Task: estimate the r²SCAN result for the (010) surface plane of In3Ga2As3Sb2 (Imm2, no. 44) (6.5-Å-thick slab).
Answer: valence band maximum below the vacuum level 4.60 eV

Q: What does HSE06 give for the (100) surface of Sc4Ru3Fe (I4/mmm) (4.5 Å film)?
A: The vacuum work function is 3.61 eV.

Task: estimate the r²SCAN result for the (110) surface plane of Na2LiCoH6 (Fm-3m, no. 225) (7.4-Å-thick slab).
Answer: electron affinity (EA) 2.55 eV

Q: What does LDA give for the (001) surface plane of TiVGe (Pnma, no. 62) (16.0-Å-thick slab) (remark: doubtful: it includes the strain energy of another functional's geometry)?
A: The surface energy is 2.65 J/m².

Task: estimate the B3LYP result for the Si_Al defect in AlSCl (P2_1/m, no. 11) (site fraction 1/8).
Answer: theoretical largest gap near EF 2.510 eV, theoretical occupied-unoccupied gap 1.551 eV, total spin moment ms of the cell 1 Bohr magnetons and maximum spin magnetic moment on a single atom 0.233 Bohr magnetons

Task: estimate the PBEsol result for a film, in (110) orientation, of MgSc3In2 (roughly 8 Å in thickness, outermost In sites occupied by Tl).
Answer: vacuum work function 3.98 eV

Q: What does SevenNet-l3i5 (machine-learned potential) give for Gd2CCl (R-3m, no. 166)?
A: The average volume per atom is 20.4 A^3/atom.

Task: estimate the r²SCAN result for a neutral Pt vacancy (site 3 of 3) in Ca2Pt4Ga3Al (P-4m2) (30-atom cell).
Answer: N(E) within ~0.4 eV of EF 0.412 states/eV per atom